DFT results

crystal	space group	case	theory	remark	quadrupolar coupling constant χ of oxygen-17 [MHz]	ηQ
monoclinic HfO2	P21/c	Zr on Hf's site next to interstitial H, charge 0, spin 1/2, about C1 symmetry, nucleus: O with 3 Hf at 2.13 to 2.26 Å and 1 Zr at 2.17 Å, 2.17 Å from the atom with the most spin	HSE06	this charge is never the stable one; the sign means little, as η is near 1	0.50	0.94